Computed values

With PBEsol, we obtain for Ga substituting for Si in BaSi2 in P6/mmm (1 in 24) an average of the 3 shortest interatomic distances from the doping site of 2.425 angstrom.
Calculations on Cl substituting for B in MnB2 in P6/mmm (1 in 16) with PBEsol yield an average of the 3 shortest interatomic distances from the doping site of 2.306 angstrom and a ΔV_atom/V_atom of 10.96 %.
With PBE, we obtain for W_I in hexagonal lithium iodate (1 in 6) an average of the 3 shortest interatomic distances from the doping site of 1.806 angstrom and a ΔV_atom/V_atom of 1.916 %.
Calculations on Sb_S (site 4 of 4) in monoclinic HfSnS₄ in P2₁ (1 in 16) with PBEsol yield an average of the 3 shortest interatomic distances from the doping site of 2.540 angstrom and a ΔV_atom/V_atom of 11.20 %.
With PBEsol, we obtain for Cl_O (site 1 of 4) in Ruddlesden–Popper Li₂SrNb₂O₇ in Cmcm (1 in 14) an average of the 3 shortest interatomic distances from the doping site of 2.480 angstrom and a ΔV_atom/V_atom of 6.133 %.
With rev-vdW-DF2, we obtain for As_Se (next to 3 Nb) in trigonal NbWSe₂Te₂ in P3m1 (25% As) (remark: doubtful) an average of the 3 shortest interatomic distances from the doping site of 2.575 angstrom.
Calculations on Cl_B in orthorhombic LiB₂C₄ in Cmmm (1 in 8) with PBE yield an average of the 3 shortest interatomic distances from the doping site of 2.115 angstrom and a ΔV_atom/V_atom of 9.992 %.
With PBE+D3(BJ), we obtain for Si substituting for N (site 2 of 2) in B3N2P in R32 (1 in 12) an average of the 3 shortest interatomic distances from the doping site of 2.098 angstrom and a ΔV_atom/V_atom of 4.449 %.
Calculations on As_S in trigonal CsLi₃S₂ in P-3m1 (1 in 12) with r2SCAN yield an average of the 3 shortest interatomic distances from the doping site of 2.470 angstrom.
Calculations on Cl_O in rhombohedral InCu₃O₂ in R-3m (1 in 8) with PBEsol yield an average of the 3 shortest interatomic distances from the doping site of 2.722 angstrom and a ΔV_atom/V_atom of 1.240 %.
With rev-vdW-DF2, we obtain for Li_Ge in alpha-germanium monosulfide (12.5% Li) an average of the 3 shortest interatomic distances from the doping site of 2.645 angstrom and a ΔV_atom/V_atom of -6.381 %.
Calculations on O substituting for N (site 1 of 2) in β-Si3N4 in P63/m (1 in 16) with PBEsol yield an average of the 3 shortest interatomic distances from the doping site of 1.806 angstrom and a ΔV_atom/V_atom of 0.831 %.